Calculated properties

## bond-breaking step CH3CH(CH3)OH* → CH3CH(CH3)O* + hydrogen adatom on molybdenum (110) with a preadsorbed (CH3)3CN density of 2.9 nm⁻², 1.75 nm² cell
optB88-vdW//rev-vdW-DF2 results
remark: the same calculation in rev-vdW-DF2 missed its lab check on clean surfaces' barriers; the clean surface's cell may differ in width
TS energy shift, covered minus clean surface, gas-referenced: 0.42 eV

## reaction Ir(cod)(Cp)* → Ir(Cp)* + cod* on Ir(111) precovered with 5.6 NH per nm², 1.61 nm² cell, cod: 1,5-cyclooctadiene
rev-vdW-DF2 results
remark: this method missed its lab check on clean surfaces' barriers; the layer has a lower arrangement that the search missed; the search may have missed a lower arrangement of the layer; DFT didn't follow the whole path; it binds differently on the clean surface; the clean surface's value is doubtful
TS energy shift, covered minus clean surface, gas-referenced: 0.69 eV

## the reaction RhCl(PF3)2* → RhCl(PF3)* + PF3* on Rh(111) precovered with 23.5 B per nm², 1.57 nm² cell
RPBE//rev-vdW-DF2 results
remark: the layer has a lower arrangement that the search missed; the barrier may be far too high, as the path may not begin at the reactant's lowest pose; the surface itself rearranges; the search may have missed a lower arrangement of the layer; the clean surface's value is doubtful
TS energy shift, covered minus clean surface, gas-referenced: -0.21 eV

## reaction Ru(C6H6)(chd)* → Ru(cyclo[CCHCHCHCHCH])(chd)* + H* on Ru(0001) precovered with 7.5 CO per nm², 1.59 nm² cell, chd: 1,3-cyclohexadiene
RPBE//rev-vdW-DF2 results
remark: the clean surface's cell may differ in width
TS energy shift, covered minus clean surface, gas-referenced: 1.23 eV